With PBEsol on HSE06 geometries, we obtain for B on Si's site next to Ti on Hf's site in HfSiO4 [I41/amd] (charge 0, spin 1/2, about Cs symmetry, nucleus: Ti with 8 O at 1.98 to 2.28 Å, part of the defect, 2.03 Å from the atom with the most spin) (remark: transition-metal guests' couplings missed their lab check; a lower, rearranged state exists; much of the isotropic part may be the PAW potential's error; the orbital term is left out, and may be large) an isotropic hyperfine parameter a for ⁴⁷Ti of 2.15 MHz.
With rev-vdW-DF2, we obtain for an ordered monolayer of the phosphonic acid C6H2F5O3P (R-PO(OH)2 → RPO3H* + ½ H2, R = pentafluorophenyl) on bare Ag(111) (3.97 molecules per nm², 2 per cell) an average number of bonds formed with the substrate of 2.5 per molecule and a mean molecule–substrate oxygen–silver bond distance of 2.36 Å.
With r²SCAN, we obtain for interstitial H near the interface of Al2O3 on cation-terminated In0.5Ga0.5As(001) (0.1 Å into the amorphous Al2O3 from interface 1, the upper cation-terminated (001) face of In0.5Ga0.5As against Al2O3, bonded to 1 O at charge +1, bonded to 1 O at charge -1) (remark: one site in one model; shallow levels aren't counted) a sole stable charge state within the In0.5Ga0.5As band gap of 1 e.
With PBEsol, we obtain for the band of the Si-H stretch of SiH bonded to Ge and two Si (one mode per cell) beside the reacting site before the step SiHCl3(g) → SiHCl2* + Cl* (at two bonded surface atoms (bare Ge and bare Ge)) on otherwise H-covered Si(110) (1.3 nm² cell) a harmonic wavenumber of 2061 1/cm.
With HSE06 on r2SCAN geometries, we obtain for a Ga atom (bonded to 4 O at 1.80 to 1.91 Å) in Ga2O3 in the amorphous phase (quenched sample no. 6, free of defects) (remark: such values missed their lab check; a learned potential made the glass) a ⁷¹Ga QCC (C_Q) of -18.7 MHz.
Calculations on an O atom (bonded to 1 In, 1 Ga and 1 Zn at 1.80 to 2.09 Å) in amorphous 1:4:1 indium-gallium-zinc oxide (quenched sample no. 5, free of defects) with HSE06 on r2SCAN geometries (remark: such values missed their lab check; a learned potential made the glass) yield a NQCC C_Q for ¹⁷O of 5.46 MHz.
Calculations on Sc on Hf's site next to Ta on Hf's site in monoclinic HfO2 [P21/c] (charge +1, spin 1/2, about C1 symmetry, nucleus: Sc with 7 O at 2.05 to 2.31 Å, part of the defect, 2.19 Å from the atom with the most spin) with r2SCAN on HSE06 geometries yield a net spin within the atom's Voronoi cell of -0.012 electrons.
With r2SCAN with half a core hole, we obtain for an O atom (neighbours Zn at 1.79 Å (which has 3 O), Zn at 1.91 Å (4 O), Zn at 1.91 Å (4 O); 3.02 Å from the defect) at an O vacancy (charge 0; the missing O was bonded to 1 Ga and 2 Zn; nearest metals Ga at 1.5 Å, Zn at 1.5 Å, Zn at 2.2 Å, Zn at 3.2 Å and Zn at 3.6 Å) in amorphous Ga-Zn oxide (Ga:Zn = 1:5) (remark: such values missed their lab check; a learned potential made the glass) an O K-edge XANES onset shift (same atom, with defect minus without) of -0.28 eV and an O K-edge XAS centroid shift vs. the same atom in the defect-free structure of 0.13 eV.
With optB86b-vdW on r2SCAN geometries, we obtain for Mg hopping between interstitial positions in TaN (tantalum(III) nitride) [P-62m, no. 189] (remark: not checked against measurements; may not be converged with the cell's size) a dissolution energy of Mg at the rate-limiting saddle point (reference: bulk magnesium) of 10.15 eV.
With r2SCAN+rVV10, we obtain for the reaction Si-O + H2S → Si-SH + H-O of one molecule with one Si-O bond in La2Si2O7 glass (at one 1.61 Å bond picked for a low transition state, with the attacked Si bonded to 4 O, and the leaving O to 1 Si and 2 La at angles of 99° and 109° to the bond, before the molecule comes) (remark: a learned potential made the glass) a net charge on the attacked Si by Bader partitioning of 3.21 e and a Bader charge on the leaving O atom of -1.52 e.
Calculations on a Ga atom (bonded to 5 O; to 4 O without the defect; 2.71 Å from the defect) at interstitial H (charge -1; as a hydroxyl; nearest metals Zn at 2.4 Å, Ga at 2.6 Å, Zn at 2.6 Å, Ga at 2.7 Å and Zn at 2.8 Å) in amorphous 1:1:4 indium-gallium-zinc oxide with HSE06 on r2SCAN geometries (remark: such values missed their lab check; a learned potential made the glass; the structure isn't a minimum in HSE06; it may ionize in a larger cell; metals trap two of the electrons, and in HSE06 such forms are almost never as stable as charge +1; includes a lasting rearrangement of the glass; the sign means little, as η is near 1) yield a ⁷¹Ga QCC (C_Q) of -19.8 MHz.
Calculations on the complex formed by a vacancy on the B sublattice and S substituting for N in BN (boron nitride) [F-43m, no. 216] (charge -1, spin 1/2, about C3v symmetry, nucleus: N with 4 B at 1.57 Å, 2.87 Å from the atom with the most spin, mean of 3 alike) with r2SCAN on HSE06 geometries yield a ¹⁴N nuclear quadrupole coupling constant of 0.21 MHz and a net spin within the atom's Voronoi cell of 0.018 electrons.